crystal, space group, system, method, remark, highest optical phonon frequency at Γ [1/cm]
monoclinic Fe9Ge, "C2/m, #12", at 5 GPa, PET-OMat-S (machine-learned potential), without LO-TO splitting, 317
tetragonal Ca2AlBiO6, "I4/m, #87", -, SevenNet-0 (machine-learned potential), without LO-TO splitting, 667